Crystal & Space group & Case & Method & Remark & Result & experimental value \\
\hline
Zr3Pd4Ge2Si2 & C2/m & As substituting for Si, 1 in 6 & r²SCAN & - & density of states within about 0.4 eV of the Fermi level 0.343 states/eV per atom & - \\
Mg$_2$Al$_3$B$_{10}$ & P6/mmm & substitutional Ag impurity at the Mg site, 25% Ag-doped & r²SCAN & - & density of states within about 0.4 eV of the Fermi level 0.105 states/eV per atom & - \\
BaSrTiRuO$_6$ & F$\bar{4}$3m & - & r²SCAN & doubtful: two programs disagree under PBEsol & net moment 0.20 μB per atom & - \\
Co$_{11}$Cu$_3$ & P$\bar{6}$m2 & - & r²SCAN & - & energy of formation 0.05 eV per atom & - \\
TaMoN (110) & P4/nmm & 4.3 Å thick film & HSE12s & - & calculated band gap 0.00 eV & - \\
Ga$_5$AlAs$_2$Sb$_4$ & Cm & neutral Sb antisite on the As site (next to 2 Al and 2 Ga), 36-site supercell & HSE12s & - & calculated widest gap near the Fermi level 0.659 eV; calculated gap between filled and empty levels 0.659 eV & - \\
HfSn2S3Se3 & - & sheet & HSE & - & ionization potential 6.58 eV & - \\
ZnHfO$_3$ & R3c & - & LDA & doubtful: it includes the strain energy of another functional's geometry & energy of formation -3.14 eV per atom & - \\
RuCoNiAl$_3$ & P4mm & substitutional Si impurity at the Al site (next to 6 Al, 4 Co and 4 Ni), sublattice concentration 1/12 & GGA-PBEsol & - & lattice constant a 2.923 Å; lattice constant c 8.456 Å; mean distance from the doped site to its 14 nearest neighbours 2.611 Å; change in volume per atom -0.647 % & - \\
YCu$_3$Ga$_2$ (10$\bar{1}$0) & P6$_3$/mmc & 7.1 Å thick film & HSE & - & density of states within about 0.2 eV of the Fermi level 0.297 states/eV per atom & - \\
Zr2Ti2BiSb & I4mm & (100) surface, 4.0 Å film & PET-MAD-S 1.6 (machine-learned potential) & - & surface energy 1.57 J/m² & - \\
KClF$_6$ & R$\bar{3}$ & substitutional Br impurity at the Cl site, sublattice concentration 1/4 & GW (G0W0 from r2SCAN) & - & calculated widest gap near the Fermi level 6.425 eV; calculated gap between filled and empty levels 6.425 eV & - \\
GaB$_4$P$_4$Sb & I$\bar{4}$ & - & r²SCAN & - & lattice constant a 7.649 Å; lattice constant c 4.878 Å & - \\
Pd$_6$AgZn$_2$ & Fmmm & - & r2SCAN-L & - & density of states within about 0.2 eV of the Fermi level 0.493 states/eV per atom & - \\
Zr3S2Se4 & P3m1 & Br substituting for Se (site 4 of 4), 1 in 16 & LDA & doubtful & net spin moment of the cell 0.000 μB; largest spin moment on one atom 0.000 μB & - \\
GeS$_2$ (germanium disulphide) & Fdd2 & substitutional Cd impurity at the Ge site (site 1 of 2), sublattice concentration 1/12 & GGA-PBEsol & - & calculated widest gap near the Fermi level 1.799 eV; calculated gap between filled and empty levels 1.799 eV & undoped GeS2 (amorphous, glass): optical gap = 3.2 eV (approximate) \\
TiCo8 & I4/mmm & (110) surface, 10.5 Å film & GGA-PBEsol & - & surface energy 3.01 J/m² & - \\
GdScSb (001) & P4/nmm & 8.2 Å thick film & GGA-PBEsol & - & mean distance to the nearest neighbour 3.068 Å; distance between the film's outermost nuclei 5.438 Å; shortest distance between two atoms 3.044 Å & - \\
RuPd2Pt6 & Immm & - & PET-OMat-S (machine-learned potential) & - & volume 15.3 Å³ per atom & - \\
Sr$_2$Ti$_2$O$_5$ & P4/mmm & neutral C in an interstitial position, 36-site supercell & GGA-PBEsol & - & density of states within about 0.4 eV of the Fermi level 0.290 states/eV per atom & - \\
Hf2Ta3Ge4 & P21/c & neutral Ge-on-Ta antisite (14-fold site), 36-atom cell, from the pure elements & LDA & doubtful: it includes the strain energy of another functional's geometry & defect formation energy 3.51 eV & - \\
CuSO$_4$ (cupric sulfate) & - & neutral Cu vacancy in a sheet, vs. pure elements, 24 atoms/cell & WC & doubtful: it includes the strain energy of another functional's geometry & defect formation energy 1.11 eV & - \\
TaPt$_2$SSe$_5$ & P3m1 & - & LDA & - & density of states within about 0.4 eV of the Fermi level 0.288 states/eV per atom & - \\
Pd3Ag2Sn & Cmmm & (010) surface, 18.4 Å film & GGA-PBEsol & - & calculated band gap 0.00 eV & - \\
RuN$_2$ (ruthenium dinitride) & Pnnm & - & GGA-PBEsol & - & density of states within about 0.2 eV of the Fermi level 0.379 states/eV per atom & - \\
WRuCu2Al6 & Amm2 & (010) surface, 8.5 Å film & GGA-PBEsol & - & surface energy 1.54 J/m² & - \\
Sr2ZnGa3Al4 & P-4m2 & neutral Sr vacancy, 40-atom cell, from the pure elements & GGA-PBEsol & - & defect formation energy 3.07 eV & - \\
Co$_3$Ga (100) & I4/mmm & 7.2 Å thick film & MGGAC & - & net moment 1.30 μB per atom & - \\
RuIr$_2$Co$_2$ & - & (0001)-cut slab, ≈10-Å-thick layer with the outermost Ir substituted by Rh, indices in the ordered crystal's lattice basis & GGA-PBEsol & doubtful & density of states within about 0.2 eV of the Fermi level 1.473 states/eV per atom & - \\
TiCrAs & P$\bar{6}$2m & substitutional P impurity at the As site (next to 6 Cr and 3 Ti), sublattice concentration 1/9 & MACE-MPA-0 (machine-learned potential) & - & substitution energy -1.47 eV & - \\
InGa3P3Sb & Pm & - & GAM & - & bulk modulus 57 GPa & - \\
ScHfCo$_2$ & P4/mmm & neutral Hf vacancy, vs. pure elements, 32 atoms/cell & GGA-PBEsol & - & defect formation energy 3.29 eV & - \\